We ran HISS on a vacancy of Hf in HfZrO4 (space group Pc) (net spin 1 μB at charge -3 and 0 μB at charge -4) (remark: one charge is never the lowest (negative U); such values missed their lab check) and found that its photon energy of vertical emission on electron capture at charge -3, if radiative is 2.33 eV and its vertical photoionization energy for electron emission from charge state -4 is 5.90 eV. When Cu_Ga in zincblende gallium monophosphide (charge -1, spin 1/2, about C1 symmetry, nucleus: P with 1 Cu at 2.30 Å and 3 Ga at 2.34 to 2.36 Å, 2.3 Å from the atom with the most spin) is calculated with HSE06 hybrid DFT, the N↑ − N↓ in the atom's Voronoi cell is 0.225 electrons, the site-projected net spin of s character (PAW sphere) is 0.014 electrons, the p-projected spin magnetization within the atom's PAW sphere is 0.129 electrons and the d-projected spin magnetization within the atom's PAW sphere is -0.001 electrons. When a nearest-neighbor F_O–F_O pair in θ-aluminum(III) oxide (space group C2/m) (charge +1, spin 1/2, on the O site with 3 Al at a mean 1.83 Å and the O site with 3 Al at a mean 1.79 Å, about C1 symmetry, nucleus: O with 4 Al at 1.76 to 1.98 Å, 1.76 Å from the atom with the most spin) is calculated with HSE06 hybrid DFT (remark: this charge is never the stable one), the principal component of A(¹⁷O) with the smallest absolute value is -51.5 MHz, the ¹⁷O A-tensor eigenvalue of intermediate magnitude is -51.9 MHz, the largest-magnitude principal value of the ¹⁷O hyperfine tensor is -71.4 MHz and the core-polarisation term of the isotropic ¹⁷O HFCC is 4.12 MHz. We ran r²SCAN molecular dynamics on one impact of a neutral 50 eV Ar atom on initially bare monoclinic HfO2(-111), after adding 10.7 HF per nm² (impacting along the normal, with in-plane distances of 1.26 Å from H (0.3 Å below the surface top) and 1.79 Å from F (0.2 Å below the surface top), at 0 K) (remark: one trajectory, not a mean) and found that its largest depth attained by Ar along the inward normal from the uppermost host atom (negative above it) is 2.49 Å, its minimum projectile–F separation during the impact is 1.55 Å, its minimum projectile–H separation during the impact is 1.48 Å, its minimum projectile–Hf separation during the impact is 1.95 Å and its minimum projectile–O separation during the impact is 1.74 Å. We ran harmonic transition-state theory on rev-vdW-DF2 on the bond-breaking step CH3CH2I* → CH2CH2I* + H* on fluorine-precovered rhodium (111), 9.9 F nm⁻² (periodic surface cell of 1.01 square nanometres) (remark: this method missed its lab check on clean surfaces' barriers; the barrier may be too high, as the path starts above the reactants' lowest state; any barrier to entering the layer is left out) and found that its log10 of the unblocked reaction probability per gas-surface encounter at 300 °C (no blocking by the layer) is 0.0. We ran RPBE-D3//r²SCAN+rVV10 on HBr adsorbate on a fluorinated wz-ZnO(0001) slab with 5.6 bridging F per nm² (coverage 0.92 per nm², reacted: split into Br (on Zn) and H (on O), 1 Br-H bond opened) (remark: not checked against measurements; the slab has an unscreened polarization field) and found that its energy change on reactive adsorption of the gas-phase molecule (negative if exothermic) is -1.39 eV. We ran HSE06 on r²SCAN geometries on Mn on Si's site at the 90° Shockley partial in cubic elemental silicon (space group Fd-3m) (Burgers vector 1/6⟨112⟩, line along ⟨110⟩, glide plane (111), core structure: glide set, with the single-period reconstruction, one defect per 15.4 Å of line) (remark: not checked against measurements) and found that its equilibrium charge state q at the dislocation core for EF = E_VBM + Eg/2 is 0.00 e, its thermodynamically stable defect charge state in bulk, midgap Fermi level is 0.00 e, its (0/-1) transition level above the bulk valence band maximum for the defect at the dislocation core is 0.65 eV, its +1/0 charge-state transition energy in the bulk crystal, away from the dislocation, referenced to the bulk valence band edge is 0.26 eV, its 0/-1 charge-state transition energy in the bulk crystal, away from the dislocation, referenced to the bulk valence band edge is 0.61 eV and its -1/-2 charge-state transition energy in the bulk crystal, away from the dislocation, referenced to the bulk valence band edge is 1.00 eV. When one impact of a neutral 5 eV O atom on clean (0001)-oriented ruthenium surface (incidence along the surface normal, lateral distance 0.77 Å to an Ru at the top and 1.30 Å to an Ru 2.0 Å below the top, slab temperature 0 K, at peak projectile force) is calculated with r²SCAN molecular dynamics (remark: the total energy wasn't well conserved; one trajectory, not a mean), the E_kin,proj is 2.34 eV. We ran PBEsol on HSE06 geometries on Cu substituting for B in cubic boron nitride (charge +1, spin 3/2, about Td symmetry, nucleus: B with 4 N at 1.56 to 1.57 Å, 3.62 Å from the atom with the most spin, mean of 6 alike) and found that its a_iso(¹¹B) is -0.30 MHz, its axial part b of the boron-11 hyperfine tensor (where A∥ = a + 2b) is 0.32 MHz, its boron-11 quadrupole coupling constant (QCC) is -0.06 MHz and its N↑ − N↓ in the atom's Voronoi cell is 0.000 electrons. When a nearest-neighbor Sc_Zr–Cl_O pair in monoclinic zirconium(IV) oxide (space group P21/c) (charge +1, spin 1/2, on the O site with 3 Zr at a mean 2.09 Å, about C1 symmetry, nucleus: Zr with 7 O at 2.04 to 2.27 Å, 2.18 Å from the atom with the most spin) is calculated with r²SCAN on HSE06 geometries (remark: this charge is never the stable one; the isotropic part is numerically unsure by about 3 MHz; the isotropic part lacks core polarization; in a test radical the isotropic part was over 25% off the all-electron value), the ⁹¹Zr isotropic hyperfine coupling constant is 8.12 MHz. When Pd_In in wurtzite indium mononitride is calculated with r²SCAN with HSE06 band edges (remark: a lower state may be missing; a further charge may be stable; this method missed its lab check), the highest thermodynamically stable charge state is 3 e. We ran r2SCAN meta-GGA on an O atom (bonded to 1 Ga and 3 Zn at 1.85 to 2.28 Å) in amorphous Ga-Zn mixed oxide with a molar Ga-to-Zn ratio of 1:1 (quenched sample no. 4, free of defects) (remark: such values missed their lab check; a learned potential made the glass) and found that its ¹⁷O NMR quadrupolar coupling parameter C_Q is 4.40 MHz and its quadrupole asymmetry parameter η is 0.50. We ran TASK on the Ga_As substitutional defect near the Al2O3/In0.5Ga0.5As(001) interface (cation-terminated In0.5Ga0.5As face) (5.0 Å from interface 1 toward the In0.5Ga0.5As bulk, top cation-terminated (001) In0.5Ga0.5As/Al2O3 boundary, bonds to 2 Ga + 2 In) (remark: one site in one model; shallow levels aren't counted) and found that its equilibrium charge state with EF = E_VBM of In0.5Ga0.5As is 0.00 e and its q (EF at In0.5Ga0.5As CBM) is -2 e. When a Ga atom (with a share of the trapped electrons; neighbours O at 1.88, 1.88 and 1.90 Å; nearest metal In at 2.68 Å; 1.61 Å from the defect) at an O vacancy holding one H (charge -1; as H on metal; the missing O was bonded to 1 In and 2 Ga; nearest metals Ga at 1.6 Å, In at 1.7 Å, Ga at 2.1 Å, In at 3.5 Å and In at 3.6 Å) in amorphous In-Ga-Zn-O (In:Ga:Zn = 4:1:1) is calculated with r2SCAN meta-GGA (remark: not checked against measurements; a learned potential made the glass; it may ionize in a larger cell; metals trap two of the electrons, and in HSE06 such forms are almost never as stable as charge +1; without the cell's charged background, about 0.2 eV higher per unit of positive charge; with the core hole its sign may differ), the initial-state Ga 1s core-level shift (CLS) from the mean Ga binding energy in the defect-free film is -0.09 eV and the initial-state gallium 1s core-electron binding energy minus that of the same atom without the defect is 0.07 eV. When Be on Al's site next to Mg on Al's site in wurtzite AlN (space group P63mc) (in its lowest form at each charge) is calculated with HSE06 hybrid DFT (remark: not checked against measurements), the relaxation volume (charge state -1, electron reservoir at the VBM) is 0.9 Å³, the defect relaxation volume in charge state -1 at EF = E_CBM is -6.0 Å³, the biaxial strain coefficient of the formation energy ((001) plane, tensile strain positive) in charge state -1, Fermi energy at the valence-band maximum is -167 meV/%, the dE_f/dε for uniaxial stress ∥ [100] (ε > 0 in tension, q = -1, EF = E_VBM, min. over orientations) is -61 meV/% and the max. dE_f/dε over orientations (uniaxial stress ∥ [100], tensile ε > 0, q = -1, EF = E_VBM) is -56 meV/%. We ran DLPNO-CCSD(T)/CBS//B3LYP-D4 plus ωB97M-V/SMD solvation on the aqueous cleavage of the Si-O bond of Si(OH)2-O in the ring Si(OH)2O(SiH2O) (a cluster model of strained SiO2) by two HF (3 further explicit waters, etchant at 1 mol/L, its parts already together, associative path) (remark: this method missed its lab check) and found that its free energy of the pre-reaction complex with respect to the isolated reactants at 25 °C is 31.6 kJ/mol, its Gibbs free energy of the first transition state (Si-F bond formation and 4 H transfers) relative to the separated reactants at 25 °C is 42.0 kJ/mol, its relative Gibbs energy of the intermediate adduct (25 °C, separated reactants taken as zero) is -8.4 kJ/mol and its ΔG of the product complex vs. separated reactants (25 °C) is -97.0 kJ/mol.